Simulation summary

| Compound | Space group | Case | Functional | Remark | Result |
|---|---|---|---|---|---|
| TiFe2Rh | - | (110)-cut slab, about 8 Å thick | DFT (r2SCAN) | doubtful | work function 4.53 eV |
| LaBi2O4I | P4/mmm, #123 | Pb(Bi) center, 1 in 8 | TASK | - | net spin moment of the cell 0.923 μB; largest spin moment on one atom 0.096 μB |
| rocksalt MgSe | - | Ni(Mg) center, 1 in 27 | AM05 | doubtful: it includes the strain energy of another functional's geometry | substitution energy 3.41 eV |
| Al8N4AsP3 | Cm, #8 | - | SevenNet-l3i5 (machine-learned potential) | - | volume 14.8 Å³ per atom |